Computed values

hydroxylated hexagonal La2O3(0001), with 10.0 OH per nm², reaction C6H6N* + H* → aniline at a full inhibitor layer of aniline (bound by aniline + OH* → C6H6N* + H2O; 3.3 per nm²), 1.20 nm² cell by rev-vdW-DF2//r2SCAN+rVV10 (remark: r2SCAN+rVV10 missed its lab check on layers' densities and losses; other bonds change too; the slab has a lower form; the surface has many forms, and lower ones may exist) → reaction energy including product desorption 1.20 eV, desorption energy E_des of the gas-phase product 0.83 eV
non-crystalline HfO2 with 6.7 surface OH groups per square nanometer, reaction [C2H5O]* + Hf(MeCp)2Me(OMe) → Me* + [C2H5O]Hf(MeCp)2(OMe) (Hf(MeCp)2Me(OMe) = methoxo(methyl)bis(methylcyclopentadienyl)hafnium) at a full inhibitor layer of ethanol (bound by EtOH + OH* → C2H5O* + H2O; 5.9 per nm²), less one molecule per cell,, supercell area of 1.19 nm² by rev-vdW-DF2//r2SCAN+rVV10 (remark: not checked against measurements; one patch of a glass that a learned potential made) → reaction energy from the separated reactants to the adsorbed products -0.52 eV, ΔE, separated reactants → separated products 0.34 eV
(110) face of tungsten with a half monolayer of atomic oxygen adsorbed in threefold hollow positions (2×1 periodicity), reaction MoCl5 → MoCl4* + Cl* at a full inhibitor layer of (dimethylamino)trimethylsilane (bound by SiMe3(NMe2) → SiC3H9* + C2H6N*; 1.2 per nm²), less one molecule per cell,, supercell area of 1.70 nm² by optB88-vdW//r2SCAN+rVV10 (remark: not checked against measurements; other bonds change too) → reaction energy from the separated reactants to the adsorbed products -3.56 eV
H/Ge(100)-(2×1) at one H per dimer atom, reaction Ge-H* + MoF6 → Ge-MoF5* + HF, supercell area of 1.28 nm² by optB88-vdW//r2SCAN+rVV10 (remark: not checked against measurements) → ΔE, separated reactants → separated products -0.05 eV
bare amorphous Al2O3, reaction Ru(EtCp)2 → Ru(EtCp)* + EtCp* (Ru(EtCp)2 = bis(ethylcyclopentadienyl)ruthenium) at a full inhibitor layer of aniline (bound by aniline → C6H6N* + H*; 2.7 per nm²), less one molecule per cell,, 1.11 nm² cell by rev-vdW-DF2//r2SCAN+rVV10 (remark: not checked against measurements; one patch of a glass that a learned potential made) → reaction energy from the separated reactants to the adsorbed products 2.51 eV
non-crystalline SiO2 with 4.1 surface OH groups per square nanometer, reaction Ru(tmm)(CO)3 → Ru(tmm)(CO)2* + CO (Ru(tmm)(CO)3 = tricarbonyl(trimethylenemethane)ruthenium) at a full inhibitor layer of 1,3-diisopropylimidazol-2-ylidene (bound by IiPr + H* → C9H17N2*; 0.7 per nm²), supercell area of 1.45 nm² by ωB97M-V//r2SCAN+rVV10 (remark: not checked against measurements; one patch of a glass that a learned potential made; the slab has a lower form) → reaction energy from the separated reactants to the adsorbed products -0.02 eV, ΔE, separated reactants → separated products 0.27 eV
Mo (110), bare, reaction Mo(MeCp)(CO)2(NO) → O* + C8H7MoNO2* (Mo(MeCp)(CO)2(NO) = dicarbonyl(methylcyclopentadienyl)(nitrosyl)molybdenum) at a full inhibitor layer of aniline (bound by aniline → C6H6N* + ½ H2; 2.6 per nm²), supercell area of 1.54 nm² by r2SCAN+rVV10 (remark: not checked against measurements; a spectator ligand has slipped on or left its metal; other bonds change too; the inhibitors move aside, over an unknown barrier) → reaction energy from the separated reactants to the adsorbed products -1.69 eV
Cu (111), bare, reaction CoCp(CO)2 → Co(C5H5)(CO)* + CO* (CoCp(CO)2 = dicarbonyl(cyclopentadienyl)cobalt) at a full inhibitor layer of aniline (bound by aniline → C6H6N* + ½ H2; 5.4 per nm²), less one molecule per cell,, supercell area of 1.48 nm² by r2SCAN+rVV10 (remark: not checked against measurements) → reaction energy from the separated reactants to the adsorbed products 1.17 eV
TiN(111), with a full layer of O in the places of the next N, and H on one O in three, reaction O-H* + Ru(dmbd)(CO)3 → O-Ru(CO)3(dmbd·H)* (Ru(dmbd)(CO)3 = tricarbonyl(2,3-dimethylbutadiene)ruthenium), 0.93 nm² cell by RPBE//r2SCAN+rVV10 (remark: not checked against measurements) → reaction energy from the separated reactants to the adsorbed products 1.83 eV
bare W-terminated WC(0001), reaction Ru(tmm)(CO)3 → C7H5O3Ru* + H* (by C-H scission; Ru(tmm)(CO)3 = tricarbonyl(trimethylenemethane)ruthenium), supercell area of 0.88 nm² by rev-vdW-DF2//r2SCAN+rVV10 (remark: not checked against measurements) → reaction energy from the separated reactants to the adsorbed products -6.31 eV
Pt (111), bare, reaction Ru(acac)3 → Ru(acac)2* + acac* (Ru(acac)3 = tris(acetylacetonato)ruthenium), supercell area of 1.67 nm² by RPBE//r2SCAN+rVV10 (remark: not checked against measurements; a structure isn't fully relaxed; its electronic state is in doubt) → ΔE_rxn (separated reactants → adsorbed products, surface annealed) 2.27 eV
clean (100) surface of Si0.5Ge0.5 with p(2×2) ordering of buckled dimers, reaction Si3H8 → Si2H5* + SiH3*, supercell area of 1.22 nm² by optB88-vdW//r2SCAN+rVV10 (remark: not checked against measurements; one random arrangement of the alloy) → reaction energy from the separated reactants to the adsorbed products -2.25 eV
Ru (0001), bare, reaction Ru(EtCp)2 → C14H17Ru* + H* (by C-H scission; Ru(EtCp)2 = bis(ethylcyclopentadienyl)ruthenium) at a full inhibitor layer of phenol (bound by phenol → C6H5O* + ½ H2; 2.5 per nm²), less one molecule per cell,, supercell area of 1.57 nm² by r2SCAN+rVV10 (remark: not checked against measurements) → reaction energy from the separated reactants to the adsorbed products -1.77 eV
amorphous MoO3 with 4.1 OH per nm² (a model of molybdenum's native oxide), reaction [C5H4N]H* + MoCl5 → [C5H4N]MoCl4* + HCl at a full inhibitor layer of pyridine (bound by pyridine → C5H4N* + H*; 2.0 per nm²), 1.46 nm² cell by r2SCAN+rVV10 (remark: not checked against measurements; a structure isn't fully relaxed; its electronic state is in doubt; may be too low, as electrons probably enter the slab's coarsely sampled conduction band; one patch of a glass that a learned potential made) → reaction energy from the separated reactants to the adsorbed products -1.28 eV
native oxide of tungsten, modeled as amorphous WO3 with 4.1 OH per nm², reaction O-[C6H11]* + Hf(NMe2)4 → O-Hf(NMe2)3* + [C6H11]NMe2 (Hf(NMe2)4 = tetrakis(dimethylamido)hafnium) at a full inhibitor layer of 3-hexyne (bound by hexyne + H* → C6H11*; 2.7 per nm²), less one molecule per cell,, supercell area of 1.46 nm² by optB88-vdW//r2SCAN+rVV10 (remark: not checked against measurements; its electronic state is in doubt; one patch of a glass that a learned potential made) → reaction energy from the separated reactants to the adsorbed products -2.33 eV
Si(100)-(2×1), with one OH and one H on each dimer, and every OH on the same side of the row, reaction O-H* + Hf(NEtMe)4 → O-Hf(NEtMe)3* + HNEtMe (Hf(NEtMe)4 = tetrakis(ethylmethylamido)hafnium), 1.18 nm² cell by ωB97M-V//r2SCAN+rVV10 (remark: not checked against measurements) → reaction energy from the separated reactants to the adsorbed products -2.73 eV, ΔE, separated reactants → separated products -1.71 eV, desorption energy E_des of the gas-phase product 1.02 eV
bare Si-Co-Si-terminated CoSi2(111) surface, reaction MoO2Cl2 → MoO2Cl* + Cl* at a full inhibitor layer of (dimethylamino)trimethylsilane (bound by SiMe3(NMe2) → SiC5H14N* + H*; 2.7 per nm²), supercell area of 1.10 nm² by rev-vdW-DF2//r2SCAN+rVV10 (remark: not checked against measurements; the inhibitors move aside, over an unknown barrier) → reaction energy from the separated reactants to the adsorbed products -1.28 eV
bare Co(0001), reaction Ru(tmm)(CO)3 → C7H5O3Ru* + H* (by C-H scission; Ru(tmm)(CO)3 = tricarbonyl(trimethylenemethane)ruthenium) at a full inhibitor layer of butylphosphonic acid (bound by BuPO3H2 → PC4H10O3* + ½ H2; 5.4 per nm²), less one molecule per cell,, 1.47 nm² cell by r2SCAN+rVV10 (remark: not checked against measurements; the inhibitors move aside, over an unknown barrier) → reaction energy from the separated reactants to the adsorbed products 1.45 eV
4H-SiC(0001):H (one Si–H bond per topmost Si), reaction Si-H* + Hf(NEtMe)4 → Si-Hf(NEtMe)3* + HNEtMe (Hf(NEtMe)4 = tetrakis(ethylmethylamido)hafnium), supercell area of 1.56 nm² by ωB97M-V//r2SCAN+rVV10 (remark: not checked against measurements; on the hexagonally stacked one of this polytype's two terraces) → reaction energy from the separated reactants to the adsorbed products -0.04 eV, ΔE, separated reactants → separated products 0.48 eV, annealed-surface reaction energy, separated reactants to separated products 0.12 eV, desorption energy E_des of the gas-phase product 0.53 eV
bare cubic TaN(100), distorted, reaction Hf(NMe2)4 → C8H23HfN4* + H* (by C-H scission, on the surface's metal atoms; Hf(NMe2)4 = tetrakis(dimethylamido)hafnium) at a full inhibitor layer of 3-hexyne (bound by hexyne → C6H9* + ½ H2; 3.2 per nm²), 1.54 nm² cell by optB88-vdW//r2SCAN+rVV10 (remark: not checked against measurements; a product has no bond to the surface, and might desorb; its electronic state is in doubt; the ideal slab's distortion is peculiar to this cell) → reaction energy from the separated reactants to the adsorbed products 0.06 eV
wz-CoO(0001) with 5.7 bridging OH nm⁻², as a model of the native oxide on cobalt, reaction HfCl4 → HfCl3* + Cl* at a full inhibitor layer of 3-hexyne (bound by hexyne + H* → C6H11*; 2.8 per nm²), supercell area of 1.40 nm² by optB88-vdW//r2SCAN+rVV10 (remark: not checked against measurements; in the adsorbed product the ligand only bridges to the surface; this method nearly closes the oxide's gap) → reaction energy from the separated reactants to the adsorbed products -0.63 eV
native-oxide model for ruthenium consisting of a disordered RuO2 layer on Ru(0001) with 3.8 OH per square nanometre, reaction C3H9OSi* + H* → C3H10OSi at a full inhibitor layer of (dimethylamino)trimethylsilane (bound by SiMe3(NMe2) + H* → SiC3H9* + C2H7N; 2.5 per nm²), supercell area of 1.57 nm² by r2SCAN+rVV10 (remark: this method missed its lab check on layers' densities and losses; one patch of a glass that a learned potential made) → reaction energy including product desorption 2.06 eV